First-principles data

r2SCAN+rVV10 run on Y4C5(010)/TiP2S6(110) finished: shortest distance across = 1.70 Å, interface dipole = -2.06 eV
r2SCAN+rVV10 run on AlB2-type YSi2(10-10)/SiC(110) [F-43m] finished: shortest distance across = 1.84 Å, interface dipole = -0.468 eV
r2SCAN+rVV10 run on FeNi(100)/Zn3Mo2O9(001) finished: shortest distance across = 1.95 Å, interface dipole = -0.705 eV
r2SCAN+rVV10 run on I4/mcm CuAl2(110) on P3221 SiO2(01-11) finished: shortest distance across = 1.88 Å, interface dipole = 0.163 eV
r2SCAN+rVV10 run on P63/mmc PtSb(10-11) on Fm-3m PbTe(100) finished: shortest distance across = 2.69 Å, interface dipole = 0.612 eV
r2SCAN+rVV10 run on LaCu2(0001)/TiO2(101) [I41/amd] finished: shortest distance across = 2.28 Å, interface dipole = -2.19 eV
r2SCAN+rVV10 run on Ca(110)/LaFeO3(100) finished: shortest distance across = 2.20 Å, interface dipole = -0.842 eV
r2SCAN+rVV10 run on TiN(100)/LuNiSb(110) finished: shortest distance across = 2.41 Å, interface dipole = -1.03 eV
r2SCAN+rVV10 run on ZrRh3(100)/TaN(11-20) [P-62m] finished: shortest distance across = 2.03 Å
r2SCAN+rVV10 run on ScPt(110)/AlInN2(100) [wurtzite (11-20)] finished: shortest distance across = 1.99 Å, interface dipole = -0.285 eV
r2SCAN+rVV10 run on LaSn3(110)/ZnSe(110) finished: shortest distance across = 2.65 Å, interface dipole = -1.20 eV
r2SCAN+rVV10 run on P42/nmc HfO2(001) on P2/c InTaO4(010) finished: shortest distance across = 2.24 Å, interface dipole = 1.08 eV